DFT results

| formula | symmetry | method | magnetic moment per atom [μB/atom] |
|---|---|---|---|
| Cs2IrClBr5 | I4mm | r²SCAN | 0.1 |